Calculated properties

## BeCd2Se2Te [P3m1]
DFT-PBE results
density: 5.253 g/cm³
mean distance to the nearest neighbour: 2.494 Å
lattice constant a: 4.248 Å
lattice constant c: 10.51 Å
mean distance from the Be site to its 4 nearest neighbours: 2.477 Å